Computed values

amorphous Ga-Zn oxide (Ga:Zn = 5:1), O atom (of a hydroxyl; neighbours Ga at 1.84 Å (which has 4 O), Ga at 1.89 Å (5 O); H at 1.044 Å; 1.04 Å from the defect) at interstitial H (charge +1; as a hydroxyl; nearest metals Ga at 2.3 Å, Ga at 2.4 Å, Zn at 2.4 Å, Ga at 2.7 Å and Ga at 2.8 Å), 1 eV broadening, energy scale calibrated to ZnO's measured peak
functional: r2SCAN with a full core hole
remark: not checked against measurements; a learned potential made the glass
O K-edge XANES peak height (absolute cross section, peak 1 of 2): 1.42 Mb
σ_peak (O K-edge, 2nd of 2 peaks): 1.26 Mb

a-InZnO (In:Zn = 1:3), O atom (neighbours Zn at 1.95 Å (which has 4 O), In at 2.06 Å (5 O), In at 2.11 Å (6 O), Zn at 2.25 Å (4 O); 2.61 Å from the defect) at an O vacancy with one H 2.1 Å away (charge -1; as H on metal; the missing O was bonded to 2 In and 2 Zn; the metals nearest to the vacant site are Zn at 1.7 Å, In at 2.0 Å, Zn at 2.3 Å, In at 2.6 Å and Zn at 2.6 Å)
functional: LAK on r2SCAN geometries
remark: such values missed their lab check; a learned potential made the glass; it may ionize in a larger cell; metals trap two of the electrons, and in HSE06 such forms are almost never as stable as charge +1
¹⁷O quadrupole coupling C_Q (eQV_zz/h): -1.96 MHz
quadrupole asymmetry parameter η: 0.64

H loss from CH3NH* to give CH2NH* and H* on the Si-terminated (210) facet of HfSi (axis convention b < c < a)
functional: harmonic transition-state theory on optB88-vdW//rev-vdW-DF2
remark: the same calculation in rev-vdW-DF2 missed its lab check on barriers
log10(k_f/s⁻¹) at 200 °C: 5.0
log10(k_f/s⁻¹) at 300 °C: 6.4
log10(k_f/s⁻¹) at 400 °C: 7.4
log₁₀(k_−1/s⁻¹), reverse step, per site with θ = 1 for each reacting adsorbate, T = 300 °C: 7.4

dissociation of adsorbed Si3H8 into SiH3SiHSiH3* and H* on Ni-terminated δ-Ni2Si(100) (lattice parameters b < a < c) bearing 13.4 Si atoms per nm², 1.05 nm² cell
functional: r2SCAN+rVV10//rev-vdW-DF2
remark: the same calculation in rev-vdW-DF2 missed its lab check on clean surfaces' barriers
reaction barrier measured from the adsorbed reactant: 0.31 eV
E_TS − E(gas-phase reactant): -0.28 eV